Simulation summary

We ran r2SCAN on Mn at the Σ17 (530)[001] symmetric tilt grain boundary in bcc Mo (most stable interstitial site, one solute atom per 0.87 nm²) (remark: this method missed its lab check) and found that its segregation energy from a substitutional site in bulk Mo (negative if bound) is 0.18 eV.

We ran RPBE on Ru at the coincidence interface of Mo(110) with β-Si3N4(0001) (one solute atom per 1.05 nm², matched at 15:2 surface cells, rotated by 19.5°, Si3N4 strained by 3.6% and 1.5%) (remark: not checked against measurements; an idealized interface, with no sites tried inside the Si3N4) and found that its segregation energy from a substitutional site in bulk Mo (negative if bound) (most stable site) is -1.27 eV.